First-principles data

According to HSE06 hybrid DFT, Mg4HgS2Se3 [R3m] has a V/N of 25.5 Å3/atom.
According to r2SCAN+SOC, Al2B3P4Sb [R3m] has a V/N of 16.5 Å3/atom.
At the MACE-MPA-0 (machine-learned potential) level, TiPd4 [I4/m] shows a V/N of 15.3 Å3/atom.
At the MACE-MPA-0 (machine-learned potential) level, Cs2HfCl6 [Fm-3m] shows a V/N of 34.9 Å3/atom.
According to DFT (PBEsol), BaPdCdGa [R3m] (under uniaxial strain of +1% in the [0001] direction) has a V/N of 25.7 Å3/atom.
At the CHGNet 0.3.0+D3(BJ) (machine-learned potential) level, MgBe2SeS2 [Cc] shows a V/N of 17.1 Å3/atom.
At the DFT (PBEsol) level, LaAgZn2Al [Imm2] shows a V/N of 19.9 Å3/atom.
At the mBEEF level, MgPt2Ni [Cmmm] shows a V/N of 13.7 Å3/atom.